First-principles data

Compound	Symmetry	Method	Remark	Mixing enthalpy with respect to Immm Mg2Pd2Al and Immm Mg2Au2Al [meV atom⁻¹]
Al2Au3PdMg4	#5	WC	doubtful: it includes the strain energy of another functional's geometry	-7.004